At the DFT-PBE level, Sc3GaO6 in R32 (R32 order with 50% unlike pairs) shows a ΔE vs. R3 order of 6.188 meV/atom. At the DFT-r2SCAN level, NbMo3C2N2 in P3m1, No. 156 shows a formation energy per atom of -0.45 eV per atom. At the DFT-PBE level, a sheet of CdBr2 shows a mean nearest-neighbour distance of 2.825 Å, a geometric thickness (center to center of the outermost atoms) of 3.138 Å, a lattice parameter a of 4.068 Å and an avg. NN distance at the Cd site (6 neighbors) of 2.825 Å. According to DFT-PBEsol, Zn5STe4 in R3m has a conduction-band effective mass of 0.11 m0.